RPBE on rescaled r²SCAN geometries predicts that N trapped at a vacancy of W in W2C (space group P-31m) (remark: not checked against measurements; the lowest interstitial has a host atom off its site, which may take a high barrier to reach; in the undisturbed crystal it would dissolve less, bind to vacancies more strongly and perhaps move faster) has a log10 of the vacancy-to-host-atom ratio at which half of the nitrogen is trapped at 100 °C of -13.5, a log10 of the vacancy-to-host-atom ratio at which half of the nitrogen is trapped at 400 °C of -7.5 and a log10 of the vacancy-to-host-atom ratio at which half of the nitrogen is trapped at 800 °C of -4.7.
PBEsol on rescaled r²SCAN geometries gives N at a vacancy trap on the Al sublattice of V$_{2}$AlC (space group P6$_{3}$/mmc, no. 194) (remark: not checked against measurements) a log10 of the vacancy-to-host-atom ratio at which half of the nitrogen is trapped at 100 °C of -5.3, a log10 of the vacancy-to-host-atom ratio at which half of the nitrogen is trapped at 400 °C of -3.5 and a log10 of the vacancy-to-host-atom ratio at which half of the nitrogen is trapped at 800 °C of -2.7.